bare TiN(100), surface Ti atom (bonded to 5 N, and to Co of the adsorbate; 0.1 Å below the adsorbate-free surface's top heavy atom) beside intact adsorbed CoCp(CO)2, coverage 0.86 per nm² by RPBE ΔSCF on r2SCAN+rVV10 geometries (remark: its lab check passed, but had no case like this; partly dissociated, with a bond stretched by over 18%; its calibration, in a metal, may not carry over) → Fermi-referenced Ti 2p3/2 XPS binding energy calibrated to a single measured peak 454.90 eV